Calculated properties

cobalt at a Σ5 (001) twist grain boundary in face-centered cubic iridium (substitutional at Ir site, 2.71 solute atoms/nm²) was studied in PBEsol + Landauer transport (remark: the same calculation in r2SCAN missed its lab check on pure metals' clean boundaries; the functionals differ widely on the added resistance; what a magnetic solute adds depends strongly on the functional; the functionals differ on the solute's moment; may not be converged), where its excess specific resistance relative to the clean boundary equals 0.050 fΩ m², its area-specific resistance equals 0.650 fΩ m², its 1 − T̄ (T̄ = mean electron transmission probability) equals 57.0 % and its conductance per area from the Landauer formula equals 0.8766 ×10¹⁵ S/m².
Mg at the Σ5 (310)[001] symmetric tilt grain boundary in fcc Al (substituting for Al, 3.96 solute atoms per nm²) was studied in r²SCAN + Landauer transport (remark: this method missed its lab check on pure metals' clean boundaries; may not be converged), where its excess specific resistance relative to the clean boundary equals 0.115 fΩ m², its area-specific resistance equals 0.460 fΩ m², its 1 − T̄ (T̄ = mean electron transmission probability) equals 39.8 % and its conductance per area from the Landauer formula equals 0.8654 ×10¹⁵ S/m².
Within PBEsol + spin-orbit coupling + Landauer transport, Ru-decorated Σ3 (112)[1-10] coherent twin boundary of bcc W (substitutional at W site, 2.71 solute atoms/nm²) (remark: the same calculation in r2SCAN missed its lab check on pure metals' clean boundaries; the functionals differ widely on the added resistance; may not be converged) is found to have an excess specific resistance relative to the clean boundary of 0.040 fΩ m², an area-specific resistance of 1.23 fΩ m², a 1 − T̄ (T̄ = mean electron transmission probability) of 49.0 % and a conductance per area from the Landauer formula of 0.3981 ×10¹⁵ S/m².
Within LAK + Landauer transport, Cl at the Σ19 (331)[1-10] symmetric tilt CSL boundary in fcc Cu (substitutional at Cu site, 3.59 solute atoms/nm²) (remark: the same calculation in r2SCAN missed its lab check on pure metals' clean boundaries; the solute changed the boundary's structure; may not be converged) is found to have an excess specific resistance relative to the clean boundary of 0.325 fΩ m², an area-specific resistance of 0.589 fΩ m², a 1 − T̄ (T̄ = mean electron transmission probability) of 40.5 % and a conductance per area from the Landauer formula of 0.6879 ×10¹⁵ S/m².
interstitial F at the Σ3 (112)[1-10] symmetric tilt grain boundary in L12 Al3Sc (number of solute atoms per unit GB area = 0.61 nm⁻²) was studied in PBEsol + Landauer transport (remark: the same calculation in r2SCAN missed its lab check on pure metals' clean boundaries; may not be converged), where its excess specific resistance relative to the clean boundary equals 0 fΩ m², its area-specific resistance equals 1.74 fΩ m², its 1 − T̄ (T̄ = mean electron transmission probability) equals 49.5 % and its conductance per area from the Landauer formula equals 0.2851 ×10¹⁵ S/m².
Mn at the Σ11 (113)[1-10] symmetric tilt grain boundary in bcc Mo (substituting for Mo, 1.01 solute atoms per nm²) was studied in LDA + Landauer transport (remark: the same calculation in r2SCAN missed its lab check on pure metals' clean boundaries; what a magnetic solute adds depends strongly on the functional; the functionals differ on the solute's moment; may not be converged; its magnetic state is unsure), where its excess specific resistance relative to the clean boundary equals 0.021 fΩ m², its area-specific resistance equals 0.823 fΩ m², its 1 − T̄ (T̄ = mean electron transmission probability) equals 51.2 % and its conductance per area from the Landauer formula equals 0.6224 ×10¹⁵ S/m².
Mo on the Si sublattice at the (131) twin in C54 TiSi2 (solute loading 2.74 atoms nm⁻², a the shortest axis, c the longest) was studied in LAK + Landauer transport (remark: the same calculation in r2SCAN missed its lab check on pure metals' clean boundaries; may not be converged), where its excess specific resistance relative to the clean boundary equals 0.37 fΩ m², its area-specific resistance equals 2.28 fΩ m², its 1 − T̄ (T̄ = mean electron transmission probability) equals 58.8 % and its conductance per area from the Landauer formula equals 0.2584 ×10¹⁵ S/m².
Sn substituting for Si at the (011) twin boundary in MnP-type NiSi (3.01 solute atoms per nm²) was studied in r²SCAN + Landauer transport (remark: this method missed its lab check on pure metals' clean boundaries; may not be converged), where its excess specific resistance relative to the clean boundary equals 0.22 fΩ m², its area-specific resistance equals 2.06 fΩ m², its 1 − T̄ (T̄ = mean electron transmission probability) equals 53.7 % and its conductance per area from the Landauer formula equals 0.2605 ×10¹⁵ S/m².
Within PBEsol + Landauer transport, oxygen at a Σ5 (001) twist grain boundary in face-centered cubic rhodium (at interstitial sites, 1.38 atoms nm⁻² of solute) (remark: the same calculation in r2SCAN missed its lab check on pure metals' clean boundaries; may not be converged) is found to have an excess specific resistance relative to the clean boundary of 0.001 fΩ m², an area-specific resistance of 0.422 fΩ m², a 1 − T̄ (T̄ = mean electron transmission probability) of 50.0 % and a conductance per area from the Landauer formula of 1.183 ×10¹⁵ S/m².
W_Cu substitutional defect at the θ-CuAl2 (211) twin interface (number of solute atoms per unit GB area = 1.36 nm⁻²) was studied in r²SCAN + Landauer transport (remark: this method missed its lab check on pure metals' clean boundaries; may include another fault beside the boundary; may not be converged), where its excess specific resistance relative to the clean boundary equals 0.14 fΩ m², its area-specific resistance equals 1.05 fΩ m², its 1 − T̄ (T̄ = mean electron transmission probability) equals 50.1 % and its conductance per area from the Landauer formula equals 0.4753 ×10¹⁵ S/m².
Within r²SCAN + Landauer transport, the Σ7(321)[-111] symmetric tilt GB of CsCl-type RuAl with W replacing Al (number of solute atoms per unit GB area = 3.0 nm⁻²) (remark: this method missed its lab check on pure metals' clean boundaries; the solute hardly binds there; the solute's site lies off the boundary plane; may not be converged) is found to have an excess specific resistance relative to the clean boundary of 0.78 fΩ m², an area-specific resistance of 1.90 fΩ m², a 1 − T̄ (T̄ = mean electron transmission probability) of 72.2 % and a conductance per area from the Landauer formula of 0.3798 ×10¹⁵ S/m².
substitutional Zn on Ni sites at the Σ3 (111)[1-10] STGB in CsCl-structured NiAl (number of solute atoms per unit GB area = 7.04 nm⁻²) was studied in r²SCAN + Landauer transport (remark: this method missed its lab check on pure metals' clean boundaries; may not be converged), where its excess specific resistance relative to the clean boundary equals 0.261 fΩ m², its area-specific resistance equals 0.960 fΩ m², its 1 − T̄ (T̄ = mean electron transmission probability) equals 50.9 % and its conductance per area from the Landauer formula equals 0.5302 ×10¹⁵ S/m².